At the TPSS level, CaFS [#12] shows a computed E_gap of 2.15 eV.
According to r2SCAN, Mn₂N [#194] has a V/N of 8.6 Å³ per atom.
At the PET-MAD-S 1.6 (machine-learned potential) level, Cs4AuCuAs2 [C2/m] (+0.75% uniaxial strain along [100]) shows a strain energy per atom of 0.137 meV atom⁻¹ and a uniaxial normal stress (compression negative) of 0.161 GPa.
According to r2SCAN+rVV10, C₄GeMoW₂ [#156] ((112̄0) in-plane biaxial strain of -0.5%) has a DOS within ~0.2 eV of EF of 0.480 states/eV per atom, a strain energy per atom of 0.684 meV atom⁻¹ and an average in-plane stress (tensile positive) of -1.788 GPa.